DFT results

Crystal  Case  Functional  Remark  Result
formation of GeH3(OH) and GeCl3(OH) from H2O and GeCl3(OGeH3) in aqueous solution  in pure water, 1 M undissociated molecules, continuum solvation only  ωB97M-V/SMD//B3LYP-D4  checked against only a few measurements  reaction Gibbs energy ΔrG at 25 °C 4.1 kJ/mol; electronic reaction energy 17.9 kJ/mol
clean W(110) surface  methoxytrimethylsilane adsorbed, supercell area of 1.13 nm²  rev-vdW-DF2//r2SCAN+rVV10  this method missed its lab check on desorption  molecular adsorption energy (negative if bound) -0.83 eV
a single C adatom on bare TiC(100)  -  transition-state theory on r2SCAN+rVV10  this method missed its lab check on barriers  single-path hopping rate in the most favourable direction at 25 °C 4.5e-09 s⁻¹; single-path hopping rate in the most favourable direction at 100 °C 0.00010 s⁻¹; single-path hopping rate in the most favourable direction at 250 °C 10 s⁻¹; single-path hopping rate in the most favourable direction at 400 °C 6300 s⁻¹
otherwise H-covered Si0.75Ge0.25(001)-2×1, strained to the lattice of Si (−1.0%)  reaction Si2H6(g) → SiH3* + SiH3* (dissociative adsorption; SiH3 goes to the Si atom and SiH3 to the Ge atom) at the two atoms of one dimer (bare Si and bare Ge), 2.36 nm² cell  transition-state theory on HSE06-D3(BJ)//r2SCAN+rVV10  r2SCAN+rVV10 missed its lab check on barriers; one random arrangement of the alloy  log10 of the number of barrier crossings per second per free site from the gas at 1 Torr, 400 °C 1.2; log10 of the number of barrier crossings per second per free site from the gas at 1 Torr, 600 °C 1.5; log10 of the number of barrier crossings per second per free site from the gas at 1 Torr, 800 °C 1.7; log10 of the number of barrier crossings per second per free site from the gas at 1 Torr, 1000 °C 1.8; log10 of the surface reaction rate constant in s⁻¹, starting from the adsorbed state, at 400 °C 7.6; log10 of the surface reaction rate constant in s⁻¹, starting from the adsorbed state, at 600 °C 8.7